DFT results

## a Si vacancy near the interface of nitrided SiO2 on Si(110), 2.7 Å into the Si from interface 1, at a site bonded to 4 Si
HISS results
remark: one site in one model; a nearby site is lower; a lower state of another sort isn't counted; the defect moves or rebonds away from this site; includes a wider rearrangement of the stack; its rebonding leaves an atom further out short of a bond; not converged with the cell's size; the same calculation in HSE06 missed its lab check
+1/0 trap level above the silicon valence band edge: 0.65 eV

## pristine Pt(111), ordered monolayer of the phosphonic acid C18H39O3P (R-PO(OH)2 → RPO3H* + ½ H2, R = octadecyl), coverage 5 molecules nm⁻², 1 per surface cell
rev-vdW-DF2 results
remark: not checked against measurements
φ (uncoated substrate): 5.99 eV

## InGaZnO4 (amorphous), O atom (bonded to 3 In; to 3 In and 1 Zn without the defect; 2.94 Å from the defect) at an O vacancy with one H 2.7 Å away (charge -1; as H on metal; the missing O was bonded to 1 In and 2 Zn; the metals nearest to the vacant site are Zn at 1.2 Å, Zn at 1.8 Å, In at 2.3 Å, Ga at 2.9 Å and Ga at 2.9 Å)
DFT-r2SCAN results
remark: such values missed their lab check; a learned potential made the glass; metals trap two of the electrons, and in HSE06 such forms are almost never as stable as charge +1
¹⁷O C_Q: 5.05 MHz
η_Q: 0.69

## reaction 3 WO2Cl2(g) + 4 CO(g) → W(s) + 2 WOCl3(g) + 4 CO2(g)
r2SCAN+rVV10//rev-vdW-DF2 results
remark: this method missed its lab check, putting depositions too far uphill
reaction energy (electronic): -1.70 eV
Gibbs free energy of reaction at 200 °C and 1 bar partial pressure of each gas: -0.57 eV
Gibbs free energy of reaction at 300 °C and 1 bar partial pressure of each gas: -0.39 eV
Gibbs free energy of reaction at 400 °C and 1 bar partial pressure of each gas: -0.22 eV

## monoclinic hafnium oxide [#14], Al at the Hf position paired with La at the Hf position, charge -1, spin 1/2, about C1 symmetry, nucleus: Hf with 7 O at 2.02 to 2.32 Å, 2.13 Å from the atom with the most spin
PBEsol on HSE06 geometries results
remark: this charge is never the stable one
integrated spin magnetization in the atom's Voronoi volume: -0.011 electrons

## ordered PbZr0.5Ti0.5O3 [#160], Ir at the Ti position
r2SCAN with HSE06 band edges results
remark: spin-orbit coupling matters here, and is left out; less sure for a partly filled d or f shell; the host's gap is unsure
transition level (1-/5-) above E_v: 3.14 eV
transition level (1-/5-) below E_c: 0.74 eV

## adsorbed Bi cluster of size n = 4 on Ir(111), putative global minimum, unreacted with the surface
DFT-PBEsol results
remark: the same calculation in r2SCAN+rVV10 missed its lab check
E_b/n relative to isolated adatoms (positive = attractive): -0.14 eV
adatom detachment energy (one atom, final state an isolated adatom): -0.28 eV
per-atom atomization energy of the supported cluster, to free atoms and the bare surface: 4.47 eV
ΔE of fission into supported clusters of size 2 and 2: -0.40 eV

## amorphous InZnO_x (In/Zn = 2/1), In atom (bonded to 6 O at 2.10 to 2.31 Å), pristine structure from quench run 5
DFT-r2SCAN results
remark: such values missed their lab check, which had only other elements; a learned potential made the glass
C_Q (e²qQ/h) of ¹¹⁵In: 143 MHz
η_Q: 0.39